DFT results

formula, system, method, remark, "E_TS − E_IS, with the reactants adsorbed separately as the initial state [eV]"
cyclo[C(CC)CCC(CH)CHCH]* + O* → cyclo[C(C)CCC(CC)CHCH]* + OH* on Ru(10-15), -, r²SCAN+rVV10//rev-vdW-DF2, the same calculation in rev-vdW-DF2 missed its lab check, 1.88
reaction of adsorbed NH3 with adsorbed Br to form adsorbed NH2 and adsorbed HBr on the Al-terminated (110) facet of Al3Ta, -, rev-vdW-DF2, this method missed its lab check; a lower minimum lies just before the saddle, 1.40
the reaction Mo(CH3)I3* + H* → MoI3* + CH4* on Mo(110), -, optB88-vdW//rev-vdW-DF2, "the same calculation in rev-vdW-DF2 missed its lab check; the path may rise further; only an estimate, as no saddle converged", 0.96
surface reaction N2H4(ads) + Cl(ads) → NH2NH(ads) + HCl(ads) on Ir(111), -, optB88-vdW//rev-vdW-DF2, the same calculation in rev-vdW-DF2 missed its lab check; a lower minimum lies just before the saddle, 1.07
the reaction SiN(CH3)2* + H* → HN(CH3)2* + Si* on Si-terminated PtSi(011) (axes b < a < c), -, r²SCAN+rVV10//rev-vdW-DF2, "the same calculation in rev-vdW-DF2 missed its lab check; the saddle is only one stage's, and another may be higher; DFT didn't follow the whole path", 1.92
surface reaction Rh(CH2CHCHCH2)(ads) + O(ads) → Rh(CH2CHCCH2)(ads) + OH(ads) on Rh(211), -, RPBE//rev-vdW-DF2, -, 2.02
elementary reaction TaNBr2* + H* → TaNBr* + HBr* on ε-TaN(10-11) with N termination, -, rev-vdW-DF2, "this method missed its lab check; only an estimate, as no saddle converged; the top lies below the separated reactants or products", 2.32
NH3 + Br → NH2 + HBr reaction with all species adsorbed on Al/Sc-terminated Al3Sc(111), -, r²SCAN+rVV10//rev-vdW-DF2, the same calculation in rev-vdW-DF2 missed its lab check, 1.66
Si3H8* + Cl* -> SiH3SiH2SiH2* + HCl* step on the Si-terminated tetragonal MoSi2(112) slab, -, r²SCAN+rVV10//rev-vdW-DF2, the same calculation in rev-vdW-DF2 missed its lab check, 1.47
reaction of adsorbed Mo(OH)Cl4 with adsorbed H to form adsorbed MoCl4 and adsorbed H2O on the Si-terminated (110) facet of Mo3Si, -, RPBE//rev-vdW-DF2, "only an estimate, as no saddle converged; further bonds break past the saddle", 1.45
the reaction TaBr* + H* → Ta* + HBr* on Si-terminated TaSi2(10-12), -, optB88-vdW//rev-vdW-DF2, the same calculation in rev-vdW-DF2 missed its lab check; the saddle is mainly another motion than the bond's breaking, 2.78
the reaction TiCpCl3* + H* → TiCpCl2* + HCl* on Si-terminated C49-TiSi2(021) (axes a < c < b), -, optB88-vdW//rev-vdW-DF2, "the same calculation in rev-vdW-DF2 missed its lab check; only an estimate, as no saddle converged", 1.00
reaction Ni(tmeda)Cl* + Al(CH3)3Cl* → Ni(tmeda)(CH3)Cl* + Al(CH3)2Cl* on Al/Ni-terminated NiAl(110), tmeda: tetramethylethylenediamine, r²SCAN+rVV10//rev-vdW-DF2, "the same calculation in rev-vdW-DF2 missed its lab check; the barrier may be far too high, as the path may not begin at the reactant's lowest pose; only an estimate, as no saddle converged; further bonds break past the saddle", 2.47
NiCl2 + H → NiCl + HCl reaction with all species adsorbed on Ni/Si-terminated NiSi(111), -, r²SCAN+rVV10//rev-vdW-DF2, "the same calculation in rev-vdW-DF2 missed its lab check; the saddle is only one stage's, and another may be higher; a lower minimum lies just before the saddle; DFT didn't follow the whole path", 1.37
the reaction Al(CH3)2Cl2* + Ti(CH3)Cl2* → Ti(CH3)2Cl2* + Al(CH3)Cl2* on Al-terminated γ-TiAl(110), -, RPBE//rev-vdW-DF2, "may include the slab's own magnetism; only an estimate, as no saddle converged", 1.05
surface reaction RhF6(ads) + H(ads) → RhF5(ads) + HF(ads) on the Si-terminated (011) surface of MnP-type RhSi (lattice parameters b < a < c), -, rev-vdW-DF2, "this method missed its lab check; only an estimate, as no saddle converged; further bonds break past the saddle", 1.19
reaction TiBr4* + AlH3* → AlH3Br* + TiBr3* on the Al-terminated Al3Ti(110) surface, -, RPBE//rev-vdW-DF2, the program warned about an electronic state, 0.55
Rh(CH2CHCH2)3 + H → Rh(CH2CHCH2)2 + CH3CHCH2 reaction with all species adsorbed on Al/Rh-terminated RhAl(110), -, RPBE//rev-vdW-DF2, "the saddle is only one stage's, and another may be higher; DFT didn't follow the whole path", 0.44
reaction Ti(NH2)CpCl2* + H* → Ti(NH2)CpCl* + HCl* on N/Ti-terminated TiN(100), -, r²SCAN+rVV10//rev-vdW-DF2, "the same calculation in rev-vdW-DF2 missed its lab check; only an estimate, as no saddle converged; a reactant or product has no intact minimum", 2.71
formation of Al(N(CH3)2)3Cl* and Cu* from Al(N(CH3)2)3* and CuCl* on the Al-terminated (001) facet of θ-phase CuAl2, -, optB88-vdW//rev-vdW-DF2, the same calculation in rev-vdW-DF2 missed its lab check; the surface itself rearranges, 0.77
Co(CH2CHCH2)* + O* → Co* + CH2CHCH2O* on Co(0001), -, RPBE//rev-vdW-DF2, "the saddle is only one stage's, and another may be higher; DFT didn't follow the whole path", 1.68
reaction of adsorbed Si2H6 with adsorbed Cl to form adsorbed SiH3SiH2 and adsorbed HCl on the Si-terminated (10-12) facet of NbSi2, -, optB88-vdW//rev-vdW-DF2, the same calculation in rev-vdW-DF2 missed its lab check, 1.24
cyclo[CH(O)CH2CHCHCHCH2CH2CH]* + O* → cyclo[CH(O)CH2CHCHCHCHCH2CH]* + OH* on Cu(111), -, rev-vdW-DF2, this method missed its lab check, 0.55
surface reaction Mo(NH2)I2(ads) + H(ads) → Mo(NH2)I(ads) + HI(ads) on Mo/N-terminated β-Mo2N(001), -, RPBE//rev-vdW-DF2, "the program warned about an electronic state; the barrier may be far too high, as the path may not begin at the reactant's lowest pose; probably too high; only an estimate, as no saddle converged", 2.33